Calculated properties

We ran HSE06 (relaxed in HSE06) on (O2)_i in low-density a-InGaZnO4 (ρ = 4.75 g cm⁻³) (relative to O2 gas with E_F at the conduction band minimum, for a void-adjacent site whose q = 0 configuration is triplet O2 with neither O metal-bound) (remark: a learned potential made the glass; not checked against measurements, and a related check on crystals missed; without dispersion; one site in one model; includes a lasting rearrangement of the glass) and found that its energy required to form the defect in charge state -2 is -0.48 eV.
We ran optB88-vdW//rev-vdW-DF2 on CH2CNC/Rh(111) (remark: the same calculation in rev-vdW-DF2 missed its lab check) and found that its formation energy referenced to gas-phase CH4, NH3 and H2 is 4.30 eV.
We ran r²SCAN+rVV10//rev-vdW-DF2 on cyclo[CCCHCHCH] adsorbed on Mo(110) precovered with 10.7 O per nm² (1.12 nm² of surface per periodic cell) (remark: the same calculation in rev-vdW-DF2 missed its lab check on clean surfaces; the layer has a lower arrangement that the search missed) and found that its energy of formation from CH4(g) and H2(g) is 5.76 eV and its weakening of adsorption relative to the clean surface (positive if weaker) is 1.13 eV.
We ran rev-vdW-DF2 on SiCl adsorbed on Si-terminated tetragonal MoSi2(112) precovered with 4.8 Si per nm² (1.24 nm² cell) (remark: this method missed its lab check on clean surfaces) and found that its formation energy referenced to gas-phase SiH4, HCl and H2 is -1.55 eV.
We ran RPBE//rev-vdW-DF2 on SiF/Ru(0001) (remark: the same calculation in rev-vdW-DF2 missed its lab check) and found that its formation energy referenced to gas-phase HF, SiH4 and H2 is -2.37 eV.
We ran r²SCAN+rVV10//rev-vdW-DF2 on CF3C(O)CCO/Ir(211) (remark: the same calculation in rev-vdW-DF2 missed its lab check) and found that its formation energy referenced to gas-phase H2O, CH4, HF and H2 is 6.55 eV.
When a single H2O inserted into amorphous In-Ga-Zn oxide (1:3:6 cation ratio) as an intact molecule or an OH pair (at a site beside a void where it rests at charge 0 as two hydroxyls, with O bonded to Zn at 2.02 Å, Zn at 2.12 Å, In at 2.28 Å, and O bonded to Zn at 1.97 Å, Ga at 1.99 Å, Fermi level at the conduction band minimum, against water vapour) is calculated with HSE06 (relaxed in HSE06) (remark: a learned potential made the glass; not checked against measurements, and a related check on crystals missed; without dispersion; one site in one model), the energy required to form the defect in charge state 0 is -0.93 eV.
We ran rev-vdW-DF2 on SiBrCH3 adsorbed on the Si-terminated HfSi(210) surface (b < c < a) (remark: this method missed its lab check; some starts fell apart, so it may be short-lived) and found that its formation energy referenced to gas-phase CH4, SiH4, HBr and H2 is -1.75 eV.